Computed values

With hybrid DFT (HSE06), we obtain for Sr2PtH6 in Cmce a calculated band gap Eg of 2.15 eV.